Formula, Case, Theory, Remark, Site-averaged zinc effective coordination number, Mean distance from Zn to its bonded neighbours [Å], Mean QTAIM charge of Zn [e], Nearest oxygen vacancy–zinc distance [Å], Average bond vector change in regions remote from the dopants [Å]
freestanding (110)-oriented rutile TiO2 (P42/mnm) film 6 cation layers thick, "2×1 cell, bare, 1 Zn_Ti + 1 V_O per 38 Å² cell, dopants in the second cation layer", r²SCAN+rVV10, not checked against measurements, 4.7, 1.981, 1.36, 2.06, 0.01